First-principles data

Cl₆K₃U [P2₁/c]; r2SCAN+U; valence-band separation Ev1 − Ev2 within the VBM spin channel 0.00 eV
FeI3Br4 [Imm2]; r2SCAN+U+rVV10; valence-band separation Ev1 − Ev2 within the VBM spin channel 0.04 eV
quadruple perovskite Cu₃Fe₄O₁₂Y [Im-3]; r2SCAN+U; valence-band separation Ev1 − Ev2 within the VBM spin channel 0.00 eV
AsFeMg₂O₆ [R3]; r2SCAN+U; valence-band separation Ev1 − Ev2 within the VBM spin channel 0.01 eV
BiO₆RuSb [P-31c]; r2SCAN; valence-band separation Ev1 − Ev2 within the VBM spin channel 0.62 eV
K2LiVCl6 [Fm-3m]; r2SCAN+U; valence-band separation Ev1 − Ev2 within the VBM spin channel 0.01 eV
K4ReO4 [C2/m]; r2SCAN; valence-band separation Ev1 − Ev2 within the VBM spin channel 2.02 eV
CsCuF₆Pb [Imma]; r2SCAN; valence-band separation Ev1 − Ev2 within the VBM spin channel 0.00 eV
C22H34CoN2O20Zn [P-1]; r2SCAN+U+rVV10; valence-band separation Ev1 − Ev2 within the VBM spin channel 0.17 eV; magnitude of the VBM offset between spin channels 0.13 eV
C26H28Cl2CuN4Se4 [P-1]; r2SCAN+rVV10; valence-band separation Ev1 − Ev2 within the VBM spin channel 0.00 eV
Bi4FeAl7O18 [P2]; r2SCAN+U; valence-band separation Ev1 − Ev2 within the VBM spin channel 0.17 eV
ClCs₃O₁₄Te₂V₄ [Pnnm]; r2SCAN+U; valence-band separation Ev1 − Ev2 within the VBM spin channel 0.00 eV
Bi₂CeLi₃ [P-3m1]; r2SCAN; valence-band separation Ev1 − Ev2 within the VBM spin channel 0.00 eV
Ac₂LiO₆Ru [C2/m]; r2SCAN; valence-band separation Ev1 − Ev2 within the VBM spin channel 0.01 eV
Sr₂CmSbO₆ [P2₁/c]; r2SCAN; valence-band separation Ev1 − Ev2 within the VBM spin channel 0.12 eV
α-chromium(III) oxyhydroxide [R3m]; r2SCAN+U+rVV10; valence-band separation Ev1 − Ev2 within the VBM spin channel 0.59 eV
Tl3Pu3HfS8 [R-3m]; r2SCAN+rVV10; valence-band separation Ev1 − Ev2 within the VBM spin channel 0.00 eV
spinel MnSc₂Se₄; r2SCAN; valence-band separation Ev1 − Ev2 within the VBM spin channel 0.00 eV
BBaCuO₅Sm [P4bm]; r2SCAN; valence-band separation Ev1 − Ev2 within the VBM spin channel 0.96 eV
KLi₆O₆U [R-3m]; r2SCAN+U; valence-band separation Ev1 − Ev2 within the VBM spin channel 1.27 eV; magnitude of the VBM offset between spin channels 1.21 eV
CoO₆WZn₂ [R3]; r2SCAN+U; valence-band separation Ev1 − Ev2 within the VBM spin channel 0.18 eV
Co₂RhS₄ [Imma]; r2SCAN; valence-band separation Ev1 − Ev2 within the VBM spin channel 0.01 eV
EuBi2O4Cl [P4/mmm]; r2SCAN; valence-band separation Ev1 − Ev2 within the VBM spin channel 0.00 eV
Ca₂O₆TaW [R3]; r2SCAN+U; valence-band separation Ev1 − Ev2 within the VBM spin channel 0.01 eV
Ba₂NdO₆Ru [C2/m]; r2SCAN; valence-band separation Ev1 − Ev2 within the VBM spin channel 0.20 eV
CoO₅Zn₄ [P3m1]; r2SCAN+U; valence-band separation Ev1 − Ev2 within the VBM spin channel 0.00 eV
CuEuS₂SeY [Cmcm]; r2SCAN; valence-band separation Ev1 − Ev2 within the VBM spin channel 0.00 eV; magnitude of the VBM offset between spin channels 1.22 eV
CaF₈Na₂U [I-4m2]; r2SCAN+U; valence-band separation Ev1 − Ev2 within the VBM spin channel 0.03 eV
InMnS₃Y [Pnma]; r2SCAN; valence-band separation Ev1 − Ev2 within the VBM spin channel 0.00 eV
Cl₆Cs₂TlW [Fm-3m]; r2SCAN+U+rVV10; valence-band separation Ev1 − Ev2 within the VBM spin channel 0.00 eV
Fe₃Mn₃O₁₆P₄ [P2₁]; r2SCAN+U; valence-band separation Ev1 − Ev2 within the VBM spin channel 0.00 eV; magnitude of the VBM offset between spin channels 0.03 eV
CuNiI4 [C2]; r2SCAN+U+rVV10; valence-band separation Ev1 − Ev2 within the VBM spin channel 0.02 eV